DFT results

[mBJ] Ga4Al2O9 [C2/m]: calculated difference between the lowest direct gap and the fundamental band gap in mBJ = 0.15 eV
[mBJ] AgMgZnAlTe₄ [I-4, No. 82]: calculated difference between the lowest direct gap and the fundamental band gap in mBJ = 0.00 eV